Computed values

compound & space group & functional & result \\
\hline
Y5SnTe4 & I4/m & r²SCAN & density 6.02 g/cm3; ΔE vs. competing phases 4 meV atom⁻¹; cohesive energy 4.76 eV atom⁻¹; total DOS at the Fermi energy 0.45 per eV per atom \\
Pb2PtO6 & #58 & r²SCAN & density 9.39 g/cm3; ΔE vs. competing phases 18 meV atom⁻¹; cohesive energy 4.02 eV atom⁻¹ \\
HfZn4 & #74 & r²SCAN & density 9.37 g/cm3; ΔE vs. competing phases 34 meV atom⁻¹; cohesive energy 2.63 eV atom⁻¹; total DOS at the Fermi energy 0.41 per eV per atom \\
Tb3Al & #221 & r²SCAN & density 7.77 g/cm3; total DOS at the Fermi energy 0.96 per eV per atom \\
Ti2WIn & #123 & r²SCAN & density 9.41 g/cm3; ΔE vs. competing phases -32 meV atom⁻¹; cohesive energy 5.15 eV atom⁻¹; total DOS at the Fermi energy 0.60 per eV per atom \\
Sc4Mg3Fe & #229 & r²SCAN & density 2.95 g/cm3; ΔE vs. competing phases 117 meV atom⁻¹; cohesive energy 3.18 eV atom⁻¹; total DOS at the Fermi energy 1.11 per eV per atom \\
Li3Sr3Ni4N4 & #71 & r²SCAN & density 4.09 g/cm3; ΔE vs. competing phases -28 meV atom⁻¹; cohesive energy 3.98 eV atom⁻¹; total DOS at the Fermi energy 0.40 per eV per atom \\
Ce2CoSi2 & #12 & r²SCAN & density 6.53 g/cm3; ΔE vs. competing phases 53 meV atom⁻¹; cohesive energy 5.04 eV atom⁻¹; total DOS at the Fermi energy 0.91 per eV per atom \\